Computed values

At the PBE0-D3(BJ)//ωB97X-D3(BJ) level, the gas-phase dissociative electron attachment e⁻ + GaH2Br → GaHBr⁻ + H (remark: not checked against measurements) shows a thermochemical threshold Eth(0 K) of 1.16 eV.